Calculated properties

Compound	Symmetry	System	Method	Remark	Result
Co5Hf	F-43m	neutral hafnium vacancy defect, 24 atoms per supercell	PBEsol+DMFT	-	largest lasting moment of a d shell in the paramagnet 1.509 μB; largest instantaneous moment of a d shell 1.848 μB
Mo2GaC MAX phase	P63/mmc	(10-10) surface, 5.3 Å film	PBEsol+DMFT	-	largest lasting moment of a d shell in the paramagnet 0.236 μB; largest instantaneous moment of a d shell 1.805 μB; mass enhancement of the quasiparticles 1.158
V4SiSb2	I4/mcm	-	PBEsol+DMFT	-	largest lasting moment of a d shell in the paramagnet 0.288 μB; largest instantaneous moment of a d shell 1.914 μB; mass enhancement of the quasiparticles 1.337
Ni2VPO7	Cm	Pd substituting for Ni, 1 in 6	PBEsol+DMFT	-	largest lasting moment of a d shell in the paramagnet 1.885 μB; largest instantaneous moment of a d shell 1.919 μB
Zr2HfCo6Si6	I4/mmm	-	PBEsol+DMFT	-	largest lasting moment of a d shell in the paramagnet 0.135 μB; largest instantaneous moment of a d shell 1.353 μB
CrTi2ZrN4	R3m	-	PBEsol+DMFT	-	largest lasting moment of a d shell in the paramagnet 1.913 μB; largest instantaneous moment of a d shell 2.446 μB
VTi2CN2	I4mm	-	PBEsol+DMFT	-	largest lasting moment of a d shell in the paramagnet 0.883 μB; largest instantaneous moment of a d shell 1.960 μB
Cu3Au-type Mn3Ge	-	cobalt dopant on a germanium site, substitution level 1/8	PBEsol+DMFT	-	largest lasting moment of a d shell in the paramagnet 2.970 μB; largest instantaneous moment of a d shell 3.285 μB
CoPdGe	P-62m	neutral germanium vacancy defect (next to 3 Co, 2 Ge and 6 Pd), 27 atoms per supercell	PBEsol+DMFT	not the ground state	largest lasting moment of a d shell in the paramagnet 1.221 μB; largest instantaneous moment of a d shell 1.696 μB
Mn2FeGe	F-43m	(110) surface, 4.0 Å film	PBEsol+DMFT	-	largest lasting moment of a d shell in the paramagnet 3.777 μB; largest instantaneous moment of a d shell 3.882 μB
cobalt sulfarsenide (CoAsS)	Pmn21	-	PBEsol+DMFT	-	largest lasting moment of a d shell in the paramagnet 0.000 μB; largest instantaneous moment of a d shell 1.321 μB
Ti3In	Fm-3m	neutral In vacancy, 32-atom cell	PBEsol+DMFT	-	largest lasting moment of a d shell in the paramagnet 1.687 μB; largest instantaneous moment of a d shell 2.166 μB